{"compound": "Ba3OsO6", "space_group": "P-1", "method": "r²SCAN", "Drude plasma energy ħΩ_p [eV]": 0.63, "rms Fermi velocity ⟨v_F²⟩^(1/2) [×10⁵ m/s]": 0.99, "interconnect figure of merit ρλ [×10⁻¹⁶ Ω m²]": 154, "lowest free-carrier plasma energy [eV]": 0.32, "maximum plasma frequency [eV]": 0.75, "resistivity × MFP along the best axis [×10⁻¹⁶ Ω m²]": 110}
{"compound": "cesium actinium protactinium selenide (Cs2Ac2PaSe6)", "space_group": "C2/m, #12", "method": "r2SCAN+rVV10", "depth of the other spin channel's band edge below the valence band maximum [eV]": 1.79, "opposite-spin conduction band edge above the CBM [eV]": 0.14}
{"compound": "K2SeCl2F4", "space_group": "I4/mmm", "method": "r2SCAN with spin–orbit coupling", "spin splitting of the valence band [meV]": 0.00, "valence-band spin-splitting strength αv [eV Å]": 0.00, "magnitude of the conduction-band spin splitting [meV]": 0.00, "k-linear conduction-band spin-splitting coefficient [eV Å]": 0.00}
{"compound": "Gd2RuOsP2O2", "space_group": "P-4m2, #115", "method": "r²SCAN", "wavelength of the reflectance dip [nm]": 420, "reflectivity at the dip wavelength [%]": 31}
{"compound": "intermetallic MnRh4Ga3", "space_group": "R-3m, #166", "method": "r²SCAN", "interband ε2 averaged over 800–2500 nm": 24}
{"compound": "titanium niobium carbide (Ti5NbC4)", "space_group": "C2/m, #12", "method": "r²SCAN", "formation energy [eV/atom]": -0.80}
{"compound": "C14H2F10N2", "space_group": "P21/c, #14", "method": "r2SCAN+rVV10", "a-axis hole effective mass [m₀]": 8.6}
{"compound": "AgIn2Po3I", "space_group": "Cm, #8", "method": "r2SCAN+rVV10", "energy above the convex hull [meV/atom]": 41, "cohesive energy [eV/atom]": 2.72, "D_calc [g cm⁻³]": 6.77, "formation energy per atom including spin-orbit coupling [eV/atom]": -0.199}